According to LDA, AuPt2Fe(110) surface (P4/mmm, No. 123) (3.9 Å thick film) (remark: doubtful: it includes the strain energy of another functional's geometry) has a surface formation energy of 2.31 J/m2.
At the LDA level, the (100) surface of CaZn2GaAl (I-4m2) (8.1 Å film) (remark: doubtful: it includes the strain energy of another functional's geometry) shows a surface formation energy of 1.33 J/m2.
At the r²SCAN+rVV10 level, the (11-20) surface of PbSnSSe (R3m) (10.5 Å film) (remark: doubtful: the cells may differ in a second way, such as a distortion that only some of them made, so their differences needn't come from the stated change) shows a surface formation energy of 0.48 J/m2.
At the r2SCAN level, the (11-20) surface of NiAs-type TiSe (P63/mmc) (8.4 Å film) shows a surface formation energy of 1.00 J/m2.